Crystal & Space group & experimental value & Theory & Modulus of rigidity [GPa] & Young's modulus E [GPa] & Poisson's ratio (μ) & Crystallographic density D$_{x}$ [g/cm³] & Modulus of hydrostatic compression [GPa] & Universal anisotropy factor A$_{U}$ \\
\hline
Mg-Zr-Rh compound Mg$_{3}$ZrRh$_{4}$ & P4/mmm, No. 123 & - & DFT-r2SCAN & 71.1 & 183 & 0.29 & 7.75 & 142 & 0.02 \\
PSb$_{4}$Y$_{5}$ & I4/mmm, No. 139 & - & r²SCAN+rVV10 & 43.8 & 108 & 0.24 & 5.66 & 68.6 & 0.98 \\
La-Mn-Rh compound La$_{2}$MnRh$_{2}$ & Immm, No. 71 & - & DFT-r2SCAN & 16.1 & 45.3 & 0.41 & 8.04 & 82.7 & 2.2 \\
Mg$_{4}$MnSe$_{5}$ (magnesium manganese selenide) & Cm, No. 8 & - & r²SCAN+rVV10 & 16.5 & 44.8 & 0.36 & 3.52 & 51.7 & 1.2 \\
Al$_{2}$Pt$_{2}$RhZnZr$_{3}$ & Amm2, No. 38 & - & DFT-r2SCAN & 53.5 & 145 & 0.35 & 9.37 & 161 & 1.3 \\
Ta-V-Mo compound Ta$_{5}$VMo$_{6}$ & Immm, No. 71 & - & DFT-r2SCAN & 76.4 & 207 & 0.36 & 13 & 239 & 0.53 \\
La$_{2}$FeCoSi$_{2}$ (lanthanum iron cobalt silicide) & P$\bar{4}$m2, No. 115 & - & DFT-r2SCAN & 35.1 & 85.1 & 0.21 & 6.15 & 44.2 & 2.9 \\
Cu5Ge2 & Cmcm & - & DFT-r2SCAN & 25.5 & 71.7 & 0.41 & 8.29 & 125 & 1.9 \\
Zn-In-Bi compound ZnIn$_{2}$Bi & P4/mmm, No. 123 & - & r²SCAN+rVV10 & 9.0 & 25.6 & 0.42 & 8.54 & 50.5 & 4.1 \\
Pd$_{4}$SnSi$_{3}$ (palladium tin silicide) & Pm, No. 6 & - & DFT-r2SCAN & 52.6 & 140 & 0.34 & 8.15 & 142 & 1.5 \\
Tb(SO4)F·H2O & P21/c & - & DFT-r2SCAN & 36.1 & 91.0 & 0.26 & 4.61 & 62.7 & 0.72 \\
wurtzstannite Cu$_{2}$GeHgS$_{4}$ & - & density 5.5185 g/cm³ (high-temperature orthorhombic, calculated from X-ray cell) & DFT-r2SCAN & 29.3 & 77.8 & 0.33 & 5.51 & 75.3 & 0.29 \\
Mg-Co-Ga compound Mg$_{3}$Co$_{2}$Ga$_{7}$ & C2/c, No. 15 & - & DFT-r2SCAN & 48.0 & 121 & 0.26 & 5.79 & 83.5 & 0.30 \\
Zr5Ga2C3 & R-3m & - & DFT-r2SCAN & 104 & 253 & 0.21 & 6.46 & 146 & 0.06 \\
Rh-Nb-Ga compound Rh$_{2}$NbGa & P4/mmm, No. 123 & - & DFT-r2SCAN & 104 & 272 & 0.30 & 10.5 & 230 & 0.23 \\
F$_{2}$H$_{5}$N & Pmna, No. 53 & density 1.5 g/cm³ (orthorhombic) & r²SCAN+rVV10 & 11.4 & 30.2 & 0.33 & 1.61 & 28.4 & 0.41 \\
monoclinic Cr$_{3}$S$_{4}$ & - & density 4.16 g/cm³ & DFT-r2SCAN & 44.3 & 111 & 0.26 & 4.03 & 75.0 & 0.97 \\
C7H14NNaO9P2 & P-1 & - & r²SCAN+rVV10 & 12.2 & 31.7 & 0.30 & 1.83 & 24.9 & 1.5 \\
Mg$_{2}$Pt$_{3}$Ge (magnesium platinum germanide) & P6$_{3}$/mmc, No. 194 & - & DFT-r2SCAN & 56.8 & 152 & 0.34 & 11.8 & 158 & 2.6 \\
Ni$_{3}$S$_{2}$ (nickel sulfide) & R32, No. 155 & density 5.82 g/cm³ (heazlewoodite, directly measured, natural mineral) & DFT-r2SCAN & 62.2 & 162 & 0.31 & 6.07 & 139 & 0.15 \\
ScFe$_{2}$Ge$_{2}$ (scandium iron germanide) & I4/mmm, No. 139 & - & DFT-r2SCAN & 53.4 & 140 & 0.31 & 6.46 & 120 & 0.83 \\
La-In-Sn compound LaInSn$_{6}$ & P4/mmm, No. 123 & - & DFT-r2SCAN & 13.5 & 37.3 & 0.38 & 7.31 & 53.9 & 3.0 \\
H$_{2}$NpO$_{6}$Y & P$\bar{1}$, No. 2 & - & DFT-r2SCAN & 28.9 & 70.3 & 0.21 & 5.67 & 35.6 & 3.9 \\
Cu3(PF6)F6 & Im-3m & - & DFT-r2SCAN & 30.5 & 81.9 & 0.34 & 3.52 & 88.0 & 2.3 \\